First-principles data

rev-vdW-DF2 run on CO adlayer on the Rh(111) surface, 1.01 nm² cell finished: mean adsorption energy per adsorbate (negative if bound) (12.9 per nm²) = -1.78 eV, mean adsorption energy per adsorbate (negative if bound) (15.9 per nm²) = -1.42 eV
r²SCAN+rVV10//rev-vdW-DF2 run on NH3 adlayer on the Al/Rh-terminated RhAl(110) surface, 1.01 nm² cell (remark: not checked against measurements; at best metastable in rev-vdW-DF2) finished: mean adsorption energy per adsorbate (negative if bound) (5.9 per nm²) = -0.58 eV
optB88-vdW//rev-vdW-DF2 run on C2H4 adlayer on the Ir(111) surface, 1.03 nm² cell (remark: a forced packing, past saturation) finished: mean adsorption energy per adsorbate (negative if bound) (7.8 per nm²) = -0.55 eV
RPBE//rev-vdW-DF2 run on CH3 adlayer on the Ru(10-11) surface, 0.93 nm² cell (remark: at best metastable in rev-vdW-DF2; a forced packing, past saturation) finished: mean adsorption energy per adsorbate (negative if bound) (11.9 per nm²) = -0.87 eV, mean adsorption energy per adsorbate (negative if bound) (13.0 per nm²) = -0.68 eV